When an iridium dopant on a germanium site (Ir_Ge) in argutite (GeO₂) (charge 0, spin 1/2, about D2h symmetry, nucleus: Ge with 6 O at 1.86 to 1.92 Å, 2.92 Å from the atom with the most spin, mean of 2 alike) is calculated with HSE06, the ⁷³Ge NQCC (eQV_zz/h) is -23.3 MHz, the η is 0.79, the spin-up minus spin-down electron count in the atom's Voronoi cell is -0.001 electrons, the l = 0 projected spin population in the atom's PAW sphere is -0.001 electrons and the spin-up minus spin-down p occupation in the atom's PAW sphere is -0.001 electrons.